With r2SCAN on PBEsol geometries, we obtain for randomly placed Ag atoms on Ru sites in Ru (P63/mmc) (12.0 per 100 lattice sites) a density of states at the Fermi level of 0.84 states/(eV atom). With LDA on PBEsol geometries, we obtain for disorder due to antisite defects in AlSc (Pm3̄m) (degree of long-range order 0.00 on a scale from 0 (random) to 1 (ordered), ferromagnetic initial guess) (remark: the lattice partly rebuilt itself on relaxing; a cell changed shape, which a film might not allow; relaxed without spin) a density of states at the Fermi level of 0.92 states/(eV atom) and an energy above the perfect crystal of 0.214 eV/atom.